Calculated properties

a normal As-As bond close to the interface between Al2O3 and the As-terminated In0.5Ga0.5As(001) surface (1.2 Å into In0.5Ga0.5As from its As-terminated (001) underside, which forms interface 2 with Al2O3) was studied in TASK (remark: one site in one model; one charge is only metastable; a lower state of another sort isn't counted; includes a wider rearrangement of the stack; the same calculation in HSE06 missed its lab check), where its (+1/0) charge transition level above the VBM of In0.5Ga0.5As equals -0.44 eV.